1. a-InGaZnO (In:Ga:Zn = 2:3:1), Ga atom (bonded to 5 O; 3.78 Å from the defect) at interstitial H (charge -1; as H on metal; nearest metals Zn at 1.7 Å, Zn at 2.0 Å, In at 2.4 Å, In at 2.8 Å and Ga at 3.6 Å): r2SCAN (remark: not checked against measurements; a learned potential made the glass; usually not the lowest form at this charge; includes a lasting rearrangement of the glass; without the cell's charged background, about 0.2 eV higher per unit of positive charge; with the core hole its sign may differ) Ga 1s XPS binding energy shift (initial-state approximation) referenced to the mean of all Ga sites in the defect-free film 0.10 eV, Ga 1s BE shift (initial state only, same atom, defective minus pristine) -0.12 eV